crystal, case, method, remark, result
Rh(211) surface step *Rh(acac)2 + *O → *Rh(CH3C(O)CHC(CH2)O)(acac) + *OH, acac: acetylacetonate, harmonic transition-state theory on rev-vdW-DF2, "this method missed its lab check on barriers; the barrier may be too low, as DFT didn't follow the whole path", "log10 k_fwd (s⁻¹ per site, unit coverages) at 200 °C 0.9; log10 k_fwd (s⁻¹ per site, unit coverages) at 300 °C 2.8; log10 k_fwd (s⁻¹ per site, unit coverages) at 400 °C 4.2; log10 of the reverse reaction rate per site in s⁻¹ at unit coverages and 300 °C -1.2"
the gas-phase dissociative electron attachment e⁻ + CHF3 → CHF2 + F⁻, -, CCSD(T)//ωB97X-D3(BJ), not checked against measurements, minimum energy thermochemically required for the reaction at 0 K 2.08 eV
the reaction H2* → 2 H* on Ir(111), -, r²SCAN+rVV10//rev-vdW-DF2, not checked against measurements, reaction energy at infinite separation of the adsorbed species -1.18 eV
underdense amorphous InGaZnO4 of density 5.53 g/cm³, "In atom (neighbours O at 2.06, 2.08, 2.17 and 2.25 Å; H at 1.88 Å; nearest metal In at 3.09 Å; 1.88 Å from the defect) at an O vacancy holding one H (charge +1; as H on metal; the missing O was bonded to 2 In and 1 Ga; nearest metals In at 2.0 Å, In at 2.2 Å, Ga at 2.9 Å, Ga at 3.1 Å and Zn at 3.2 Å)", LAK ΔSCF on r²SCAN geometries, "not checked against measurements; a learned potential made the glass; without the cell's charged background, about 0.2 eV higher per unit of positive charge", In 3d core-level binding energy shift relative to the In average in the defect-free film 0.12 eV
amorphous Si3N4 with 4.3 NH2 and 4.3 NH per nm², "reaction N-H* + RuCp2 → N-Ru(C5H5)* + CpH (RuCp2 = bis(cyclopentadienyl)ruthenium) at a full inhibitor layer of acetic acid (bound by AcOH + NH2* → C2H3O2* + NH3; 4.3 per nm²), 1.16 nm² cell, gas at 10 Pa", transition-state theory on rev-vdW-DF2//r²SCAN+rVV10, not checked against measurements; its edge-sharing tetrahedra may be unusually reactive; one patch of a glass that a learned potential made; the slab has a lower form; with estimated vibrations, "Arrhenius activation energy of the reaction from the adsorbed state at 250 °C 3.27 eV; log k (base 10, k in s⁻¹) for the surface reaction from the adsorbed state at 250 °C -19.8; log10 of the reverse rate constant in s⁻¹ at 250 °C 4.3; Ea for desorption of the gaseous product (Arrhenius, 250 °C) 1.05 eV; common logarithm of k_des in s⁻¹ for the volatile product at 250 °C 8.3; log10 of the reactive sticking coefficient at 250 °C -30.7"
the gas-phase reaction N2H4 → NH2NH + H, -, PBE0-D3(BJ), not checked against measurements, "ΔrH(298 K) 324.6 kJ mol⁻¹; ΔS_rxn (298 K, 1 bar) 122 J/(mol K)"
Ti adatom on free-standing monolayer 2H-WTe2, -, dielectric-dependent range-separated hybrid r²SCAN, a charge is only barely stable, q at EF = E_VBM + Eg/2 0.00 e; most positive stable charge state 2 e; lowest accessible stable charge state q 0.00 e
hydrogen-covered germanium (110) surface, "reaction SiH2Cl2(g) + H* → SiH2Cl* + HCl(g) (exchange with a surface group; the two bonds swap partners) at a surface Ge atom, 1.36 nm² surface cell", ωB97M-V//r²SCAN+rVV10, not checked against measurements, Ea from the adsorbed state 2.48 eV; apparent barrier referenced to separated reactants 2.16 eV; reverse barrier from the adsorbed products 1.76 eV; overall energy barrier including desorption (largest rise from any state to a later one) 2.48 eV